DFT results

Calculations on the reaction [C4H10O3P]H* + HfCl4 → [C4H10O3P]HfCl3* + HCl at a full inhibitor layer of butylphosphonic acid (bound by BuPO3H2 + OH* → PC4H10O3* + H2O; 3.3 per nm²) on amorphous HfO2 with 6.7×10¹⁴ OH/cm² (1.19 nm² supercell, gas pressure 10 Pa) with transition-state theory on ωB97M-V//r²SCAN+rVV10 (remark: not checked against measurements; an unconfirmed saddle; one patch of a glass that a learned potential made; with estimated vibrations) yield an Ea(from adsorbed state, 250 °C) in the Arrhenius rate law of 0.62 eV, a log10 of the rate constant from the adsorbed state in s⁻¹ at 250 °C of 7.1, a base-10 logarithm of the reverse rate coefficient in s⁻¹ at 250 °C of 10.4 and a log10 of the reactive uptake coefficient at 250 °C of 0.0.

Calculations on polar o-HfO2 with 6.25% of the cations replaced by Cd and 3.12% of the O sites left vacant as compensation (unstressed, one Hf30Cd2O62 SQS, uniform polarization inversion, SA-type oxygen displacement across the cation planes, Pbcm structure on the path) with HSE06 on r²SCAN+rVV10 geometries yield a theoretical band gap (at the transition state) of 4.37 eV.

With r²SCAN on r²SCAN+rVV10 geometries, we obtain for a surface O atom (bonded to H, Zn and Ga; donating an H bond to Br; 0.5 Å below the adsorbate-free surface's top heavy atom) beside reacted HBr (split into Br (on Ga) and H (on O)) on a-InGaZnO4 with OH coverage of 6.9 nm⁻² (adsorbed at an areal density of 0.86/nm²) (remark: one small patch, and a learned potential made the glass; the surface is metastable, as it has a lower form; other products may be lower) a ground-state partial charge on O from Bader analysis of -1.28 e and a Bader charge on O in the core-hole state, including the charge of the hole of -0.80 e.

With r²SCAN+rVV10, we obtain for a surface Ti atom (bonded to 5 O, and to Cl of the adsorbate; 0.7 Å below the adsorbate-free surface's top heavy atom; one of 3 alike) beside the adsorbed product of the step HfCl4 → HfCl3* + Cl* on clean anatase TiO2(101) (adsorbed at an areal density of 0.86/nm²) (remark: the product may have lower forms) a length of the shortest titanium–oxygen bond of 1.84 Å, a longest Ti-O bond distance of 2.06 Å and a substrate–adsorbate bond distance d(Ti–Cl) of 2.73 Å.

With B2GP-PLYP-D3(BJ)//ωB97X-D3(BJ), we obtain for the gas-phase dissociative ionization e⁻ + Zr(NCO)(OMe)3 → Zr(OMe)3 + NCO⁺ + 2 e⁻ (remark: not checked against measurements) a minimum energy thermochemically required for the reaction at 0 K of 17.12 eV.

Calculations on the aqueous half-reaction [CrO2F3]⁻ + H2O + 3 H⁺ + 3 e⁻ ⇌ [CrF3(OH)(H2O)2]⁻ with ωB97M-V/C-PCM//B3LYP-D4 with no outer waters (remark: the same calculation in ωB97M-V/SMD missed its lab check) yield a standard half-cell reduction potential versus SHE of 1.62 V.

With PBEsol, we obtain for the band of the symmetric Si-H stretch of SiH2 bonded to Si (one mode per cell) at the reacting site after the step Si2H6(g) → Si2H5* + H* (at the two atoms of one dimer (bare Si and bare Ge)) on clean Si(001)-2×1 (2.4 nm² cell) (remark: the product may have lower forms) an average bond length for the stretching mode of 1.504 Å.

Calculations on an In atom (bonded to 6 O; 2.64 Å from the defect) at interstitial H (charge -1; as a hydroxyl; nearest metals In at 2.6 Å, In at 2.6 Å, Zn at 2.7 Å, Zn at 2.8 Å and Zn at 3.0 Å) in amorphous In-Ga-Zn-O (In:Ga:Zn = 2:1:2) with LAK on r²SCAN geometries (remark: such values missed their lab check, which had only other elements; a learned potential made the glass; it may ionize in a larger cell; metals trap two of the electrons, and in HSE06 such forms are almost never as stable as charge +1; includes a lasting rearrangement of the glass) yield a ¹¹⁵In quadrupolar coupling constant C_Q of 106 MHz.

With harmonic transition-state theory on RPBE//rev-vdW-DF2, we obtain for the surface reaction H2(ads) + O(ads) → OH(ads) + H(ads) on Mo(110) bearing 10.7 preadsorbed O per nm² (in-plane cell area 1.12 nm²) (remark: the layer rearranges into a lower form than its reference; the layer has a lower arrangement that the search missed; the layer rearranges into a higher form than its reference, and a lower one may exist) a log₁₀(k_−1/s⁻¹), reverse step, per site with θ = 1 for each reacting adsorbate, T = 300 °C of 0.1.

With r²SCAN, we obtain for an As dangling bond (backed by one As, one Ga and one In) with added F near the interface of Al2O3 on As-terminated In0.5Ga0.5As(001) (1.3 Å into the In0.5Ga0.5As from interface 2, the lower As-terminated (001) face of In0.5Ga0.5As against Al2O3) (remark: one site in one model; one charge is only metastable; a lower structure may be missing; the passivant doesn't stay bonded at the defect; the defect moves or rebonds away from this site; a nearby site is lower; a lower state of another sort isn't counted; the same calculation in HSE06 missed its lab check) a thermodynamic charge transition level ε(0/-1) referenced to the In0.5Ga0.5As valence band maximum of -0.57 eV.

With ωB97M-V//ωB97X-D3(BJ), we obtain for the gas-phase dissociation AlMe(tBu)⁺ → Al(tBu) + CH3⁺ (remark: not checked against measurements) a ΔE_diss(0 K) of 5.68 eV.

With RPBE//rev-vdW-DF2, we obtain for the Langmuir–Hinshelwood reaction between MoO(NH)Cl4* and H* giving MoO(NH)Cl3* and HCl* on Mo/N-terminated beta-Mo2N(001) (remark: a much lower path may exist; only an estimate, as no saddle converged; further bonds break past the saddle) an activation barrier with respect to the separately adsorbed reactants of 2.38 eV.

With ωB97M-V/SMD//B3LYP-D4, we obtain for the oxidation of the Si–Sn bond in the SiGeSn cluster model SiH2(OH)-SnH3 by HO2⁻ in water (3 additional explicit water molecules, 1 M etchant, stepwise oxidation) (remark: this method missed its lab check) a free energy of the product complex with respect to the isolated reactants at 25 °C of -459.5 kJ mol⁻¹.

Calculations on zirconium solute at the Σ11[1-10](113) symmetrical tilt grain boundary in face-centered cubic copper (areal solute density 1/0.85 nm⁻²) with r²SCAN (remark: only its sign was checked against measurements) yield an effect of solute on work of separation, per solute atom, Rice-Wang (positive = cohesion-enhancing, negative = embrittling), without solute rearrangement to other surface sites of 0.25 eV and a change in work of separation per unit area (solute left in its as-cleaved position) of 0.05 J/m².

With r²SCAN + T-matrix and Boltzmann transport, we obtain for a Ga dopant on a Si site in zinc-blende GeSi [F-43m] (ordered approximant, net defect charge -1 e, e-ph scattering omitted) (remark: this method missed its lab check on dopants that give free carriers; the real, disordered material conducts heat much less well) a 300 K lattice thermal conductivity at a defect density of 1E17 cm-3 of 128 W m-1 K-1, a phonon thermal conductivity at room temperature and a defect density of 1 × 10¹⁸ cm⁻³ of 126 W m-1 K-1, a κ_lat(300 K) at a defect concentration of 1×10¹⁹ cm⁻³ of 114 W m-1 K-1, a lattice thermal conductivity κL (300 K, 1e20 defects/cm³) of 72.6 W m-1 K-1 and a phonon heat conductivity for 1 × 10²¹ defects per cubic centimeter at room temperature of 31.7 W m-1 K-1.

With ωB97M-V//ωB97X-D3(BJ), we obtain for the gas-phase dissociation Ir(acac)(chd)⁺ → Ir(acac) + chd⁺ (acac: acetylacetonato, chd: 1,3-cyclohexadiene) (remark: not checked against measurements) a ΔE_diss(0 K) of 5.34 eV.